DFT results

In6N2As3Sb (space group P3m1, no. 156) by PET-MAD-S 1.6 (machine-learned potential) -> VRH shear modulus G 24.81 GPa, isotropic Young's modulus in the Voigt–Reuss–Hill (VRH) scheme 66.01 GPa, elastic constant C11 92.67 GPa, elastic constant C12 49.68 GPa, elastic constant C13 43.20 GPa, elastic constant C33 130.5 GPa